Within LDA, Bi6AuGa3In2 [P3m1, No. 156] is found to have a density of 8.071 g/cm³, a mean distance to the nearest neighbour of 2.735 Å, a lattice constant a of 4.481 Å, a lattice constant c of 22.36 Å and a mean distance from the Bi site to its 4 nearest neighbours of 2.763 Å.
Ni2CuIn [F-43m] was studied in r2SCAN, where its density equals 9.428 g/cm³, its mean distance to the nearest neighbour equals 2.567 Å, its lattice constant a equals 5.928 Å and its mean distance from the In site to its 8 nearest neighbours equals 2.567 Å.
beta′-ZnAg [Pm-3m, No. 221] (+1.5% uniaxial strain along [110]) was studied in PBEsol (remark: doubtful: the k-mesh, or the interpolation on it, may be too coarse), where its density equals 9.514 g/cm³, its mean distance to the nearest neighbour equals 2.699 Å, its shortest distance from Ag to its first shell of neighbours equals 2.699 Å, its longest distance from Ag to its first shell of neighbours equals 2.699 Å and its mean transverse strain equals -0.687 %.
Ga6Co6Mg [P6/mmm, No. 191] was studied in PBEsol, where its density equals 7.933 g/cm³, its mean distance to the nearest neighbour equals 2.464 Å, its lattice constant a equals 4.925 Å, its lattice constant c equals 7.936 Å and its mean distance from the Ga site to its first shell of neighbours equals 2.496 Å.
Within PBEsol, Ga2In2NAs3 [Pm, No. 6] is found to have a density of 5.799 g/cm³, a mean distance to the nearest neighbour of 2.291 Å, a lattice constant a of 6.529 Å, a lattice constant b of 3.867 Å, a lattice constant c of 6.895 Å and a β of the conventional cell of 91.09 °.
ordered ZnHf0.5Ti0.5O3 [C2/m, No. 12] was studied in PBE, where its density equals 5.905 g/cm³, its mean distance to the nearest neighbour equals 1.959 Å, its lattice constant a equals 12.66 Å, its lattice constant b equals 3.160 Å, its lattice constant c equals 6.707 Å and its β of the conventional cell equals 108.2 °.
Within PBEsol, ZrSi2N4 [Pm, No. 6] is found to have a density of 3.981 g/cm³, a mean distance to the nearest neighbour of 1.792 Å, a lattice constant a of 7.751 Å, a lattice constant b of 3.065 Å, a lattice constant c of 7.812 Å and a β of the conventional cell of 113.8 °.
Within PBE, ScTiTaO6 [P42nm] is found to have a density of 5.862 g/cm³, a mean distance to the nearest neighbour of 1.991 Å, a lattice constant a of 4.754 Å, a lattice constant c of 9.268 Å and a mean distance from the Sc site to its 6 nearest neighbours of 2.118 Å.
Within PBE, Cd3AsP [Cmme, No. 67] is found to have a density of 5.719 g/cm³, a mean distance to the nearest neighbour of 2.722 Å, a lattice constant a of 8.770 Å, a lattice constant b of 9.176 Å, a lattice constant c of 6.395 Å and a mean distance from the P site to its 6 nearest neighbours of 2.708 Å.
Within PBEsol, ordered CdS0.875Se0.125 [P3m1, No. 156] is found to have a density of 4.990 g/cm³, a mean distance to the nearest neighbour of 2.525 Å, a lattice constant a of 4.136 Å, a lattice constant c of 27.02 Å and a mean distance from the Cd site to its 4 nearest neighbours of 2.533 Å.
cubic perovskite CsHgF3 [Pm-3m] (-1.2% biaxial strain in the (001) plane) was studied in PBEsol, where its density equals 6.851 g/cm³, its mean distance to the nearest neighbour equals 2.459 Å, its shortest distance from Cs to its first shell of neighbours equals 3.199 Å, its longest distance from Cs to its first shell of neighbours equals 3.235 Å and its strain normal to the (001) plane equals 0.997 %.
Within PBEsol, Ir4ScGd [F-43m, No. 216] is found to have a density of 15.74 g/cm³, a mean distance to the nearest neighbour of 2.773 Å, a lattice constant a of 7.427 Å and a mean distance from the Gd site to its 16 nearest neighbours of 3.114 Å.